{"compound": "Hf6MnAs2", "space_group": "P31m", "system": "neutral Mn-on-Hf antisite (14-fold site), 27-atom cell", "method": "SOGGA", "density of states within about 0.4 eV of the Fermi level [states/eV per atom]": 0.808, "spin polarisation near the Fermi level [%]": 0.46, "net spin moment of the cell [μB]": 1.2, "largest spin moment on one atom [μB]": 1.838}
{"compound": "Ga3ZnRh4La2", "space_group": "P-4m2, #115", "method": "r²SCAN", "density of states within about 0.4 eV of the Fermi level [states/eV per atom]": 0.461}